Formula; Case; Method; Remark; Adsorption energy before reaction, E(adsorbed) − E(separated) [eV]; Energy of the separated products relative to the separated reactants [eV]; Reaction energy to the adsorbed product state, referenced to the separated reactants, before desorption [eV]; Desorption energy of the volatile product [eV]
hydroxylated α-cristobalite SiO₂(101) with 4.9 single silanols per nm²; "reaction O-AlMe2* + H → O-AlMe* + CH4 (ligand's removal by a hydrogen atom; following O-H* + AlMe3 → O-AlMe2* + CH4; the grafted Al is bonded to one O and one OH of the surface), surface cell area 1.63 nm²"; r2SCAN+rVV10; not checked against measurements; -0.10; -0.96; -1.18; 0.22
bromine-terminated Si(111) surface; reaction H(g) + Br* → HBr(g) (abstraction by a radical) at a surface Si atom, surface cell area 1.15 nm²; r2SCAN+rVV10; not checked against measurements; -0.44; -0.42; -0.72; 0.30